r²SCAN predicts that the (110) surface plane of Rh5Zn4Si [P4/mmm] (4.2 Å thin film) has a vacuum work function of 4.81 eV.

HSE06 gives the (11-20) surface plane of Hf4C3 [R-3m] (8.2 Å thin film) a vacuum work function of 3.30 eV.

PBEsol predicts that the (11-20) surface plane of SrAl2 [P6/mmm] (6.9 Å thin film) has a vacuum work function of 3.56 eV.

r2SCAN+rVV10 gives the (11-20) surface of CaYTeSe [R3m] (4.2 Å film) a vacuum work function of 2.74 eV.

PBEsol predicts that the (001) surface of Ag2ZnF5 [Cmcm] (5.3 Å film) has a vacuum work function of 6.53 eV.

LDA gives a thin film exposing the (101) face of Mg2Pt4Pd2B (~9 Å thick ({111} of the parent cubic lattice), outermost Mg replaced by Cd) a vacuum work function of 5.42 eV.

HISS predicts that the (001) surface plane of CmAs [Fm-3m] (8.7 Å thin film) has a vacuum work function of 3.85 eV.

HSE06 predicts that a neutral Nb-on-Mo antisite (site 2 of 2) in a sheet of NbMo2Se6 (supercell of 27 atoms) has a vacuum work function of 5.70 eV.

r²SCAN predicts that a thin film exposing the (100) face of MgYAl4 (thickness ≈ 9 Å, indexed as {11-20} in the underlying hexagonal cell, Cd substituted for the outermost Mg) has a vacuum work function of 4.11 eV.

PBEsol gives the (110) surface of CoPtCuAl5 [P4mm] (6.0 Å film) a vacuum work function of 4.69 eV.

PBEsol predicts that the (11-20) surface plane of HfTi2C2 [R-3m] (7.9 Å thin film) has a vacuum work function of 3.34 eV.

r²SCAN gives the (100) surface plane of SrIrGe3 [I4mm] (11.1 Å thin film) a vacuum work function of 3.95 eV.

rVV10 gives a free-standing 2D crystal of HfTaSe2Te2 [C2/m] (2-layer slab) a vacuum work function of 4.57 eV.

AM05 predicts that the (100) surface plane of RhCo2 [P4/nmm] (6.5 Å thin film) has a vacuum work function of 4.20 eV.

PBEsol predicts that the (110) surface of Ru4PdSi5 [P4/mmm] (4.1 Å film) has a vacuum work function of 4.91 eV.

BEEF-vdW gives the (11-20) surface plane of Ti2NbAl3 [P-3m1] (9.0 Å thin film) a vacuum work function of 4.54 eV.

PBEsol gives the (001) surface plane of Ni4ZnO5 [Immm] (7.3 Å thin film) (remark: not the ground state; doubtful) a vacuum work function of 4.56 eV.

PBEsol gives the (100) surface plane of BaPdSi3 [I4mm] (8.7 Å thin film) a vacuum work function of 3.64 eV.

optB88-vdW gives the (101) surface of Ir2AuSi2 [I4/mmm] (10.4 Å film) a vacuum work function of 4.50 eV.

r2SCAN+SOC predicts that the (110) surface of MgTiIrAl [F-43m] (8.8 Å film) has a vacuum work function of 4.02 eV.

r²SCAN gives the (001) surface of CV2 [Pbcn] (12.5 Å film) a vacuum work function of 3.31 eV.

HISS gives the (100) surface of ScFe4P2 [P42/mnm] (10.2 Å film) (remark: doubtful) a vacuum work function of 4.87 eV.

r²SCAN predicts that the (100) surface of ScNi2B2C [I4/mmm] (5.0 Å film) has a vacuum work function of 4.24 eV.

r²SCAN gives the (100) surface of Co3Ni8 [C2/m] (7.5 Å film) a vacuum work function of 4.66 eV.